Simulation summary

Crystal & Symmetry & Theory & Computed lowest direct bandgap [eV] & measured \\
\hline
monoclinic nickel phosphorus trisulfide (NiPS₃) & C2/m & HSE06 hybrid DFT & 3.01 & band gap 1.6 eV (monoclinic, approximate) \\